Simulation summary

gas-phase dissociation SiCl3(NHMe)⁻ → SiCl2(NHMe) + Cl⁻; ωB97M-V//ωB97X-D3(BJ) (remark: not checked against measurements); reaction energy for dissociation at 0 K 1.51 eV
cubic diamond (C), Fᵢ; DD-RSH-CAM (remark: a lower state may be missing; not converged with the cell's size; this method missed its lab check); charge-state transition level (0/−1) referenced to the VBM 5.17 eV; charge-state transition level (0/−1) under the CBM 0.39 eV